Computed values

Formula, Case, Functional, Remark, Result
gas-phase dissociative ionization e⁻ + SiH3(hmds) → SiH2(hmds) + H⁺ + 2 e⁻, hmds: bis(trimethylsilyl)amido, r2SCAN-D4//ωB97X-D3(BJ), not checked against measurements, minimum energy thermochemically required for the reaction at 0 K 17.26 eV
CH3C(CH3)N* → CH3C(CH2)N* + H* on Co(0001), -, r2SCAN+rVV10//rev-vdW-DF2, the same calculation in rev-vdW-DF2 missed its lab check, "ETS − EIS, with the adsorbed reactant as initial state 1.01 eV"